Computed values

formula & space group & case & method & remark & result \\
\hline
surface reaction Si3H8_ads → SiH3SiH2_ads + SiH3_ads on NiSi2(111), Si termination & - & - & r2SCAN+rVV10//rev-vdW-DF2 & the same calculation in rev-vdW-DF2 missed its lab check & transition-state energy relative to the adsorbed reactant 0.87 eV; transition-state energy relative to the gas-phase reactant 0.36 eV \\
hydroxylated (-111)-oriented monoclinic HfO2 surface with 2.3 × 10¹⁴ terminal and 2.3 × 10¹⁴ bridging OH per cm² & - & band of the O-H stretch of hydrogen-bonded OH bonded to two Hf (one mode per cell) at the reacting site after the step O-H* + HfBr4 → O-HfBr3* + HBr, 1.3 nm² supercell & DFT (PBEsol) & such values missed their lab check in r2SCAN+rVV10; the product may have lower forms & harmonic wavenumber 2543 1/cm \\
gas-phase reaction PdCl2(PMe3)2 → PdCl2(PMe3) + PMe3 & - & - & a collision-limit estimate on r2SCAN-D4//PBE0-D3(BJ) & not checked against measurements & upper bound on log10(k∞/s⁻¹) at 200 °C 0.0; upper bound on log10(k∞/s⁻¹) at 300 °C 3.4; upper bound on log10(k∞/s⁻¹) at 400 °C 5.7 \\
alpha-quartz silicon dioxide & No. 154 & zirconium–hydrogen complex (Zr_Si–H_i), charge -1, atom: O with 1 Si at 1.63 Å and 1 Zr at 2.00 Å, 2.0 Å from the defect & HSE06 ΔSCF on r2SCAN geometries & such values missed their lab check & O 1s core-electron binding energy shift (ΔCEBE) relative to the pristine lattice -3.14 eV \\
gas-phase reaction NbBr5 → NbBr4 + Br & - & - & CCSD(T)//PBE0-D3(BJ) & not checked against measurements & reaction enthalpy ΔrH at T = 298 K 207.6 kJ/mol \\
S substituting for Si at the coincidence interface between O-terminated α-quartz SiO2(0001) and B20 CoSi(001) & - & solute occupying the most open Si site, one per 1.54 nm², surface cells matched 8:7, rotated by 0°, SiO2 strained 2.9% and 1.8% & r2SCAN meta-GGA & not checked against measurements; an idealized interface, with no sites tried inside the SiO2; the partner has distorted; the host has moments that may be an artifact; the interface was relaxed in a higher electronic state; the solute relaxes over 1 Å off that site & segregation energy relative to a substitutional site in bulk CoSi (negative = favorable segregation) -2.23 eV \\
zinc-blende CdS & F-43m & Ru on Cd's site & r2SCAN with HSE06 band edges & - & highest stable charge state 2 e; lowest stable defect charge state 0.00 e \\
the reaction Al(Me-amd)* → Al* + Me-amd* on Ru(10-15) & - & Me-amd: N,N'-dimethylacetamidinate & rev-vdW-DF2 & this method puts whole depositions too far uphill & ΔE_rxn (species adsorbed separately) -0.25 eV \\
ordered Hf0.5Zr0.5O2 & No. 7 & gallium-on-hafnium substitution, M_tot = 2 μ_B at q = +1, M_tot = 1 μ_B at q = 0, metastable state at q = 0 & r2SCAN meta-GGA & the same atoms are lower as another defect; one charge would lose its carrier to a band; the host also self-traps holes; from an extrapolated curve; such barriers missed their lab check, and real ones can be far lower & hole capture barrier Eb (classical, CCD, initial charge state q = 0) 0.28 eV; Marcus-theory energy barrier to hole capture, initial charge 0 0.28 eV \\
hydroxylated MgO(111) surface with 13.1 bridging OH groups per nm² & - & C atom (in C2H5S, which has no bond to the surface; bonded to 2 H, C and S) of the adsorbed product of the step OH* + EtSH → SEt* + H2O, adsorbed at an areal density of 1.09/nm² & PBEsol ΔSCF on r2SCAN+rVV10 geometries & not checked against measurements; the product may have lower forms & core-level C 1s binding-energy shift (relative to C bonded to 2 H, C and S in gaseous EtSH) -3.31 eV \\
splitting of Si(OSiH3)2(CH3)–OSiH3 (a cluster mimicking low-k organosilica) at the Si–O bond by HCl under aqueous conditions & - & reactants plus 3 explicit H2O, preformed etchant complex conc. 1 M, direct non-adduct route & PBE0-D3(BJ)/SMD//B3LYP-D4 & this method missed its lab check & G(reactant complex) − G(separated reactants) at 25 °C 31.8 kJ/mol; ΔG(25 °C) for separated reactants → TS (Si–O cleavage with Si–Cl formation and 2 H transfers) 98.3 kJ/mol; G(product complex) − G(separated reactants) at 25 °C 72.0 kJ/mol \\
the gas-phase reaction Al(CH3CH(CH3)O)(N(CH3)2)2 → AlH(N(CH3)2)2 + CH3C(CH3)O & - & - & ωB97M(2)//PBE0-D3(BJ) & not checked against measurements & reaction enthalpy ΔrH at T = 298 K 170.4 kJ/mol \\
SiN(CH3)2 adsorbed on the (10-12) facet of NbSi2 with Si as the terminating layer & - & - & rev-vdW-DF2 & - & net QTAIM charge on the adsorbate -0.03 e; adsorption-induced work function change at a coverage of one adsorbate per 1.53 nm² -0.63 eV; highest-frequency harmonic mode of the adsorbate 3011 1/cm \\
AlN (wurtzite), Mg content 8.33% and Hf content 8.33% of cation sites & - & (0001) film, -3% biaxial strain, one Al40Mg4Hf4N48 SQS & r2SCAN+rVV10 & not checked against measurements & piezoelectrically stiffened longitudinal sound velocity along the c axis 9.78 km/s \\
clean amorphous Al2O3 surface & - & Hf atom (in Cl3Hf; bonded to 3 Cl, and to 2 O of the surface) of reacted HfCl4 (split into Cl3Hf (on Al and O) and Cl (on Al)), adsorbed at an areal density of 0.90/nm² & PBEsol ΔSCF on r2SCAN+rVV10 geometries & not checked against measurements; one small patch, and a learned potential made the glass; other products may be lower; less sure for a transition metal in a compound & ΔEB(Hf 4f7/2) relative to Hf bound to 4 Cl in HfCl4(g) -0.80 eV \\
gas-phase dissociative electron attachment e⁻ + HNsBu2 → CH3CH2CHNHCH(CH3)CH2CH3⁻ + CH3 & - & parent molecule: di-sec-butylamine & PBE0-D3(BJ)//ωB97X-D3(BJ) & not checked against measurements & thermochemical onset at 0 K 3.66 eV \\
wurtzite aluminum nitride & - & arsenic-on-nitrogen substitution, ground-state configuration in each charge state & DD-r2SCAN & not checked against measurements & V_rel (q = 0) 17.6 Å^3; dE_f/dε for biaxial strain in the (001) plane, tension positive, q = 0 -364 meV/%; ∂E_form/∂ε for [100] uniaxial loading with free lateral relaxation, tensile strain positive, charge 0 -130 meV/% \\
O vacancy near the amorphous SiO2/amorphous InGaZnO4 interface (model 2) & - & 2.3 Å into the amorphous InGaZnO4 from interface 1, total charge +2, reaction: H in the O vacancy + H on a nearby anion → the vacancy + H2 & HISS & one path at one site in one model; an end point may not be fully relaxed; may include a change elsewhere in the stack; no saddle lies above both ends; not checked against measurements & activation energy for the reverse reaction, Ea,r 0.00 eV \\
SiH2I adsorbed on Si-terminated PtSi(011) (axes b < a < c) precovered with 3.8 CH2CHCH2 per nm² & - & 1.58 nm² cell & rev-vdW-DF2 & - & net QTAIM charge on the adsorbate -0.09 e; Δφ on adsorption 0.37 eV; highest-frequency harmonic mode of the adsorbate 2200 1/cm \\
Mg on Ti sites of the (011) twin boundary in the C54 polymorph of TiSi2 & - & coverage of 0.88 solute atoms per nm², with c the longest axis and a the shortest & LAK + Landauer transport & the same calculation in r2SCAN missed its lab check on pure metals' clean boundaries; may not be converged & change in specific resistance relative to the clean grain boundary 0.323 fΩ m²; areal resistance 1.14 fΩ m²; mean electron reflectance 41.2 %; Landauer conductance per unit area 0.3620 ×10¹⁵ S/m² \\
fivefold site on the (100) surface of ScF3 & - & ligand transfer F* + AlCl(CH3)2 → Cl* + AlF(CH3)2, which hands Cl to a top Sc atom (originally bonded to 5 F), surface unit cell of 1.62 nm² & r2SCAN+rVV10 & - & new Cl–Sc bond length in the product 2.66 Å \\
homoepitaxial Ti cluster of 6 atoms on Ti(0001) & - & not reacted with the substrate & DFT (PBEsol) & the same calculation in r2SCAN+rVV10 missed its lab check; the program warned about an electronic state; the slab's magnetism may be an artefact & energy of the heaped or upright form less the flat-lying form 0.32 eV \\
bare Si0.5Ge0.5(100), with buckled dimers (p(2×2)) & - & reaction SiH2Cl2 → SiH2Cl* + Cl*, 1.22 nm² cell, gas at 10 Pa & transition-state theory on optB88-vdW//r2SCAN+rVV10 & r2SCAN+rVV10 missed its lab check on sticking probabilities; a by-product's leaving isn't counted; a lower path may exist; a lower, reacted state exists; one random arrangement of the alloy; the product can fall back, so it assumes a further step that takes 1 s & common logarithm of the net per-site reaction rate in s⁻¹ at 150 °C, competition from other reactions ignored 2.3; common logarithm of the net per-site reaction rate in s⁻¹ at 250 °C, competition from other reactions ignored 1.8; common logarithm of the net per-site reaction rate in s⁻¹ at 350 °C, competition from other reactions ignored 1.2; common logarithm of the net per-site reaction rate in s⁻¹ at 450 °C, competition from other reactions ignored -0.4 \\
surface reaction C2H5_ads → CH3CH_ads + H_ads on RhAl(110), Al/Rh termination & - & - & optB88-vdW//rev-vdW-DF2 & not checked against measurements & ΔE_rxn (species adsorbed separately) 0.22 eV \\